{"formula": "bare Mo(110) surface", "case": "(1-ethyl-1,4-cyclohexadiene)(ethylbenzene)ruthenium adsorbed, lateral cell area: 1.12 nm²", "xc": "r2SCAN+rVV10", "remark": "crowded by its periodic images; the adsorbed molecule has a nearly broken bond", "d_min(Ru_molecule–Mo_surface) [Å]": 2.43, "d_min(C_molecule–Mo_surface) [Å]": 2.17, "maximum Ru-C bond elongation upon adsorption [%]": 137, "q_Bader of the adsorbed molecule [e]": -1.72}